First-principles data

PET-MAD-S 1.6 (machine-learned potential) run on β-Sn (space group I41/amd), +1% (001) biaxial strain finished: energy relative to the unstrained cell = 1.688 meV/atom, mean in-plane stress, positive in tension = 0.960 GPa
GFN1-xTB (tight binding) run on Ga5AlN6 (space group R3), -0.8% biaxial strain in the (0001) plane finished: energy relative to the unstrained cell = 1.102 meV/atom, mean in-plane stress, positive in tension = -1.739 GPa
PET-OMAD-S (machine-learned potential) run on rhombohedral ordered InAs0.5Sb0.5 (space group R-3m), +2% (10-10) biaxial strain, out-of-plane dimension fixed finished: energy relative to the unstrained cell = 7.414 meV/atom, mean in-plane stress, positive in tension = 2.283 GPa
MACE-MPA-0 (machine-learned potential) run on monoclinic PtPd2NiSi4 (space group Pm), uniaxial strain ε = +1.5% along [010] finished: energy relative to the unstrained cell = 0.765 meV/atom, uniaxial stress, positive in tension = 1.148 GPa